Calculated properties

[r²SCAN] Bi2Ba3O7 (I4/mmm, #139): D(EF) = 0.15 per eV per atom
[r²SCAN] HfScPTe (R3m, #160): average Bader charge of Sc = 1.53 e, average Bader charge of Hf = 1.71 e, average Bader charge of P = -2.02 e, average Bader charge of Te = -1.22 e
[r²SCAN] CuY6S4 (Cmcm, #63): Bader volume averaged over Y sites = 17.8 Å3, Bader volume averaged over Cu sites = 36.2 Å3, Bader volume averaged over S sites = 26.8 Å3
[GW (G0W0 from r²SCAN)] chalcopyrite SnBeAs2: calculated minimum direct band gap = 1.74 eV, Z(VBM) = 0.78, Z(CBM) = 0.79, calculated band gap with SOC = 1.41 eV, calculated minimum direct band gap with spin-orbit coupling = 1.63 eV